DFT results

Co2TlSe2 (No. 139), (101) surface plane, slab thickness = 7.3 Å | PBEsol+DMFT | largest long-lived d-shell local moment in the paramagnetic state: 0.783 Bohr magnetons | largest instantaneous d-shell moment m_inst: 1.566 Bohr magnetons | mass enhancement factor: 1.978
Be2Ru (No. 194), neutral beryllium vacancy (site 1 of 2), Be-rich environment, 36 atoms per supercell | DFT-PBEsol | E_f: 1.95 eV
Hf3SnSe6Te2, Br substituting for Te (next to 3 Hf) in a sheet, 1 in 6 | DFT-HSE06 | average DOS within approximately ±0.4 eV of the Fermi level: 0.103 states/eV per atom
Ti2TaNbC3 (R3m), (11-20) surface, 4.6 Å film | DFT-HSE06 (remark: doubtful: it includes the strain energy of another functional's geometry) | surface energy σ: 3.43 J/m²
TiMoN (No. 129), neutral titanium vacancy, 24 atoms/cell | DFT-PBEsol | average DOS within approximately ±0.4 eV of the Fermi level: 0.538 states/eV per atom
Be4Sn4P4Bi3Sb (No. 1) | DFT-HSE06 | E_mix (ref. BeSnPBi and BeSnPSb, both Cc): 1.111 meV/atom
ZrNbSi2As2 (No. 99), substitutional tungsten on the zirconium site, 1 of 4 replaced | DFT-PBEsol | average DOS within approximately ±0.4 eV of the Fermi level: 0.265 states/eV per atom
Pd7SnSb2 (No. 69), substitutional cadmium on the antimony site, 1 of 6 replaced | DFT-PBEsol | energy of substitution: 0.81 eV
ordered Si0.5Ge0.5O2 (No. 82) | DFT-PBEsol | V/N: 15.5 Å3/atom
LiMn2Rh3 (No. 123) | DFT-PBEsol | V/N: 12.7 Å3/atom
ScGaAlN3 (P63mc), C substituting for N (next to 3 Al and 1 Sc), 1 in 18 | CAM-B3LYP | calculated highest occupied to lowest unoccupied eigenvalue gap: 5.200 eV | total spin magnetic moment of the cell: 1 Bohr magnetons | maximum atom-resolved spin moment: 0.543 Bohr magnetons
TiNbO4 (No. 51) | DFT-HSE06 (remark: doubtful: it includes the strain energy of another functional's geometry) | ΔEf: -2.82 eV/atom
PrSF (No. 129), substitutional oxygen on the fluorine site, dopant: O, 25% | MVS | total spin magnetic moment of the cell: 7.002 Bohr magnetons | maximum atom-resolved spin moment: 1.738 Bohr magnetons
Li2ScMnS4 (P2/m), Cd substituting for Sc, 1 in 4 | r2SCAN+rVV10 (remark: doubtful: it includes the strain energy of another functional's geometry) | energy of substitution: 4.81 eV
KLaTi2O6 (P4/mmm), Cl substituting for O (site 3 of 3), 1 in 24 | DFT-PBEsol | calculated widest band gap in the vicinity of the Fermi level: 1.958 eV | calculated highest occupied to lowest unoccupied eigenvalue gap: 0.000 eV
ordered Ta0.5Nb0.5Co2 (No. 187) | r2SCAN+rVV10 | average DOS within approximately ±0.4 eV of the Fermi level: 1.197 states/eV per atom | spin polarisation of the electronic states near the Fermi level: -15.68 % | maximum atom-resolved spin moment: 1.734 Bohr magnetons